First-principles data

1. substitutional W on Al sites at the (112)[1$\bar{1}$0] symmetric tilt grain boundary of θ-phase CuAl$_{2}$, Γ = 1/0.83 atoms/nm²: PBEsol (remark: not checked against measurements) segregation energy at the most stable site, relative to a substitutional site in bulk CuAl$_{2}$ (negative = favorable segregation) -0.65 eV